First-principles data

| formula | space group | theory | D(E) averaged from about 0.2 eV below to about 0.2 eV above E<sub>F</sub> [states/eV per atom] |
|---|---|---|---|
| InB<sub>4</sub>N<sub>5</sub> | #160 | DFT-r2SCAN | 0.161 |
| In<sub>2</sub>GaP<sub>2</sub>Bi | #156 | MS2 | 0.029 |